Li8Ag32AuF39(101) surface (No. 75) / DFT-r2SCAN (remark: perhaps lowered by a distortion) / surface energy 0.48 J/m²